Simulation summary

formula; symmetry; method; remark; energy of mixing from AlGaO3 and GdAlO3 in the C2/m structure [meV/atom]
GdAl2GaO6; Cm, no. 8; DFT-PBEsol; doubtful: the cell and its end members may not have kept one structure; 92.23